Simulation summary

zinc blende ZnS [F-43m] by rev-vdW-DF2 => calculated VBM–CBM gap 2.0 eV; vs expt.: band gap 3.54 eV (β, 300 K)